First-principles data

At the HSE06 on r²SCAN+rVV10 geometries level, (Zn, Hf)-codoped w-GaN with Zn on 8.33% and Hf on 8.33% of cation sites ((0001) thin film, 0% epitaxial strain, one Ga₄₀Zn₄Hf₄N₄₈ SQS supercell, lowest unconstrained path found for ferroelectric switching of 48 f.u.) shows a computed bandgap (at the transition state) of 2.77 eV.
At the HSE06 on r²SCAN+rVV10 geometries level, Y/Mo co-substituted Pca2₁ Hf₀.₅Zr₀.₅O₂ (Y on 12.5% of cation sites, Mo on 6.25% of cation sites) (σ = 0, Hf₁₃Zr₁₃Y₄Mo₂O₆₄ SQS (one configuration), homogeneous P reversal through Pbcm, O anions traversing the metal planes) shows a computed bandgap (at the transition state) of 2.41 eV.
According to HSE06 on r²SCAN+rVV10 geometries, cation-deficient rocksalt ZnO with 2.08% Sn and 2.08% compensating vacancies on the cation sublattice (stress-free, Zn₄₆SnO₄₈ SQS supercell, one configuration) (remark: this method missed its lab check) has a computed bandgap (counting any defect levels) of 2.71 eV.
According to HSE06 on r²SCAN+rVV10 geometries, cation-deficient rocksalt Zn₀.₆₇Mg₀.₃₃O with 8.33% Ga and 4.17% compensating vacancies on the cation sublattice (stress-free, Zn₂₆Mg₁₆Ga₄O₄₈ SQS supercell, one configuration) (remark: this method missed its lab check) has a computed bandgap (counting any defect levels) of 3.56 eV.
At the r²SCAN+rVV10 level, rock-salt AlN co-doped with 4.17 at.% Li and 4.17 at.% P (cation basis) (stress-free, Al₄₄Li₂P₂N₄₈ SQS supercell, one configuration) (remark: the same calculation in HSE06 missed its lab check) shows a computed bandgap (counting any defect levels) of 3.10 eV.
At the HSE06 on r²SCAN+rVV10 geometries level, polar orthorhombic (Pca21) ZrO2 with Nd on 6.25% of the cation sites and compensating vacancies on 1.56% of the O sites ((111) film at -2% biaxial strain, one quasi-random Zr30Nd2O63 cell, uniform polarization reversal through the tetragonal structure) (remark: 4f levels left out) shows a computed bandgap (at the transition state) of 5.00 eV.
At the HSE06 on r²SCAN+rVV10 geometries level, polar orthorhombic (Pca21) Hf0.5Zr0.5O2 with Sn on 6.25% of the cation sites ((111) film at 0% biaxial strain, one quasi-random Hf15Zr15Sn2O64 cell, uniform polarization reversal with oxygen crossing the cation planes, through Pbcm) shows a computed bandgap (at the transition state) of 5.39 eV.
At the HSE06 on r²SCAN+rVV10 geometries level, α-PbO2-type TiO2 with 4 V for Ti and 1 Ti vacancy in 16 formula units (lowest arrangement found, stress-free, space group C2) (remark: not checked against measurements; the α-PbO2-type cell's phonons weren't tested) shows a computed bandgap of 3.49 eV.
At the HSE06 on r²SCAN+rVV10 geometries level, wurtzite GaN with Mg on 12.5% of the cation sites and Ge on 12.5% of the cation sites (stress-free, one quasi-random Ga36Mg6Ge6N48 cell, uniform polarization reversal through the layered hexagonal structure) shows a computed bandgap (at the transition state) of 2.37 eV.
At the GGA-PBEsol level, Ce-substituted perovskite BaTiO₃ (1 Ce on Ti sites per 8 formula units) (R3m, cell relaxed at zero pressure) (remark: not checked against measurements) shows a computed bandgap of 2.26 eV.
According to HSE06 on r²SCAN+rVV10 geometries, Ba-doped monoclinic HfO₂ (P21/c) with Ba on 6.25% of cation sites and charge-compensating vacancies on 3.12% of O sites (εxx = εyy = 0% referred to the polar phase's (001) plane, this phase's own lowest-energy orientation, one SQS realization, Hf₃₀Ba₂O₆₂) (remark: not checked against measurements) has a computed bandgap (counting any defect levels) of 5.00 eV.
At the GGA-PBEsol level, germanium and titanium co-doped ZrO₂, antipolar orthorhombic phase (Pbca), at 3.12% and 3.12% of cation sites, respectively (stress-free, Zr₃₀GeTiO₆₄ SQS supercell, one configuration) (remark: not checked against measurements) shows a computed bandgap (counting any defect levels) of 3.04 eV.